DFT results

1. TaOsSb [Pnma]: r²SCAN mean atomic volume 18.3 A^3/atom
2. KBaPt2P2 [P-3m1]: r²SCAN net magnetic moment μ 0.00 μB per atom